Calculated properties

Compound  Case  Functional  Remark  Core-level Hf 4f7/2 binding energy (from the vacuum level of the adsorbate-free surface, calibrated to one measured line) [eV]
fluorinated monoclinic HfO₂(1̄11) surface (18.3 F/nm²)  surface Hf atom (bonded to 4 O and 4 F; 2.4 Å below the adsorbate-free surface's top heavy atom) beside reacted AlHMe2 (split into CH3Al (on F) and CH4 (with no bond to the surface)), coverage = 0.76/nm2  r2SCAN ΔSCF on r2SCAN+rVV10 geometries  its lab check passed, but had no case like this; the surface is metastable, as it has a lower form; its calibration, in a metal, may not carry over; other products may be lower; less sure, as electrons probably drifted into a level that the hole pulls down; less sure for a transition metal in a compound  22.94